Computed values

Formula & Space group & Case & Method & Remark & Result \\
\hline
(110)-oriented KAgC$_{2}$ surface & P4/mmm, tetragonal & 14.9 Å slab & r2SCAN+rVV10 & - & specific surface energy 0.25 J/m² \\
Cs$_{4}$HCl$_{2}$Br & P2/m, monoclinic & barium substituting for cesium (BaCs) (next to 2 Br, 3 Cl and 1 H), substituted fraction x = 1/16 & r2SCAN+SOC & doubtful: it includes the strain energy of another functional's geometry & substitution energy E$_{sub}$ 0.79 eV \\
Al$_{6}$As$_{5}$Sb & P$\bar{4}$m2, tetragonal & germanium substituting for arsenic (GeAs) (site 3 of 3), substituted fraction x = 1/20 & r²SCAN & - & lattice parameter a 4.067 Å; c lattice constant 17.38 Å; mean distance between the dopant and its 4 nearest neighbours 2.456 Å; relative change in volume per atom 0.224 % \\
(010)-oriented ScPdP surface & Pnma, orthorhombic & 7.6 Å slab & BLYP & - & EA 3.55 eV \\
rock-salt CaO & Fm-3m & Sn substituting for Ca, 1 in 16 & HSE & doubtful: it includes the strain energy of another functional's geometry & substitution energy E$_{sub}$ 4.91 eV \\
TiVO$_{3}$ & R3c, rhombohedral & - & HSE & not the ground state; doubtful: it includes the strain energy of another functional's geometry & V$_{2}$O$_{3}$–Ti$_{2}$O$_{3}$ mixing energy (R$\bar{3}$c endmembers as reference) -59.85 meV/atom \\
Hg$_{4}$SSe$_{3}$ & Pmn2$_{1}$, orthorhombic & phosphorus substituting for selenium (PSe) (site 2 of 2), substituted fraction x = 1/12 & LDA & - & calculated highest occupied to lowest unoccupied eigenvalue gap 0.000 eV \\
(010)-oriented Cd$_{2}$Hg$_{3}$STe$_{4}$ surface & Cm, monoclinic & 4.5 Å slab & optPBE-vdW & - & ionisation energy 5.42 eV \\